First-principles data

Crystal, Symmetry, Theory, Remark, Highest phonon wavenumber at q = 0 (without LO–TO splitting) [cm⁻¹]
NaSr2OsS6, Fm-3m, SevenNet-l3i5 (machine-learned potential), without LO-TO splitting, 408
Fe6Co6PtNi, P4mm, PET-OMat-S (machine-learned potential), without LO-TO splitting, 277